Simulation summary

PBE0-D3(BJ)//ωB97X-D3(BJ) gives gaseous BH(iPr)2 (name: diisopropylborane) a vertical ionisation energy (VIE) of 9.59 eV and an IP_ad of 8.75 eV. ωB97M-V//ωB97X-D3(BJ) gives gaseous TaO(OH)(OtBu)2 (name: bis(tert-butoxo)(hydroxo)oxotantalum) (remark: not checked against measurements) a vertical ionisation energy (VIE) of 10.03 eV and an IP_ad of 9.20 eV. r2SCAN-D4//ωB97X-D3(BJ) gives gaseous AsH(NEtMe)2 (name: bis(ethylmethylamino)arsine) (remark: not checked against measurements) a vertical ionisation energy (VIE) of 7.18 eV and an IP_ad of 6.96 eV. B2GP-PLYP-D3(BJ)//ωB97X-D3(BJ) predicts that gaseous Cu(nacnac)(N2) (name: (N,N'-dimethyl-2,4-pentanediiminato)(dinitrogen)copper) (remark: not checked against measurements; spin-contaminated) has a vertical ionisation energy (VIE) of 6.84 eV and an IP_ad of 6.75 eV. r2SCAN-D4//ωB97X-D3(BJ) predicts that gaseous Se(NH2)(OtBu) (name: amido(tert-butoxo)selenium) (remark: not checked against measurements) has a vertical ionisation energy (VIE) of 8.23 eV, an IP_ad of 7.60 eV, an adiabatic electron affinity of 0.46 eV and a negative-ion vertical detachment energy of 2.01 eV. ωB97M-V//ωB97X-D3(BJ) gives gaseous B(iPr)3 (name: triisopropylborane) a vertical ionisation energy (VIE) of 9.47 eV and an IP_ad of 8.60 eV. CCSD(T)//ωB97X-D3(BJ) gives gaseous AlCl(NMe2)2 (name: chlorobis(dimethylamido)aluminium) a vertical ionisation energy (VIE) of 8.31 eV. r2SCAN-D4//ωB97X-D3(BJ) predicts that gaseous La(NH2)(OiPr)2 (name: amidodiisopropoxolanthanum) (remark: not checked against measurements) has a vertical ionisation energy (VIE) of 7.64 eV, an IP_ad of 7.18 eV, an EA (vertical) of 0.38 eV, an adiabatic electron affinity of 0.48 eV and a negative-ion vertical detachment energy of 0.56 eV.